First-principles data

GGA-PBEsol run on Ag2CdGeSe2Te2 [Fmm2] finished: lowest optical-branch frequency at the BZ center (negative for an imaginary mode) = 21.87 cm^-1, mean phonon thermal conductivity κph at a temperature of 300 K = 0.813 W m⁻¹ K⁻¹, isotopically pure lattice thermal conductivity κ_pure at 300 K, averaged over x, y and z = 0.816 W m⁻¹ K⁻¹
r²SCAN run on zincblende SnGe finished: cell volume per atom = 29 Å3/atom